Calculated properties

formula	symmetry	functional	V/N [Å^3/atom]
K₂PbZrTe₄	P2/m, no. 10	r2SCAN+rVV10	34.7